Calculated properties

We ran rev-vdW-DF2+U on Bi2LaMg (space group I4/mmm, No. 139) and found that its calculated band gap is 0.00 eV.

When SrCaPt2Al6 (space group Amm2) is calculated with DFT-LDA, the calculated band gap is 0.00 eV.

When S2Se2Te2W3 (space group P3m1, No. 156) (-3% biaxial strain in the (0001) plane, other dimensions held) is calculated with HSE06+D3(BJ), the calculated band gap is 0.33 eV.

When NaAcPb2S4 (space group Cmme) is calculated with HSE, the calculated band gap is 1.90 eV.